First-principles data

Q: What does DFT (r2SCAN) give for a Ga atom (bonded to 4 O; 2.81 Å from the defect) at interstitial H (charge -1; as H on metal; nearest metals Ga at 1.6 Å, Ga at 2.0 Å, Ga at 2.8 Å, Zn at 3.3 Å and In at 3.4 Å) in low-density amorphous structure of InGaZnO$_4$ at 4.75 grams per cubic centimetre (remark: such values missed their lab check; a learned potential made the glass; usually not the lowest form at this charge)?
A: The gallium-71 quadrupolar coupling C_Q is -18.9 MHz and the electric field gradient asymmetry parameter is 0.79.